With r2SCAN, quasi-harmonic to first order, we obtain for layered hexagonal MgMoN2 a mean linear thermal expansion at 300 K by r2SCAN of 5.5 10⁻⁶/K, a mean linear thermal expansion from 300 to 1000 K by r2SCAN of 7.2 10⁻⁶/K, a mean Grüneisen parameter at 300 K by r2SCAN of 1.46 and a thermal pressure coefficient at 300 K by r2SCAN of 4.24 MPa/K. With r2SCAN, quasi-harmonic to first order, we obtain for sillenite-type Bi12TiO20 a mean linear thermal expansion at 300 K by r2SCAN of 17.2 10⁻⁶/K, a mean linear thermal expansion from 300 to 1000 K by r2SCAN of 18.0 10⁻⁶/K, a mean Grüneisen parameter at 300 K by r2SCAN of 1.46 and a thermal pressure coefficient at 300 K by r2SCAN of 3.12 MPa/K.